Computed values

[DFT-HSE06] HgPb2Br4 (space group C2/m), (001) surface, 7.2 Å film: calculated electronic band gap = 2.27 eV